First-principles data

r²SCAN+rVV10 predicts that cubic Lu$_2$O$_3$ (100) covered by orthorhombic CaSO$_4$ (010) has a W$_{sep}$ of 1.15 J/m², a closest atomic contact across the interface of 2.18 Å and a dipole-induced potential shift at the interface of -0.151 eV.

r2SCAN meta-GGA gives Re2 Ta1 Ti1 (Fm$\bar{3}$m, no. 225) (partner: MgO(001)) a work of adhesion to MgO(001) (r2SCAN) of 1.79 J/m².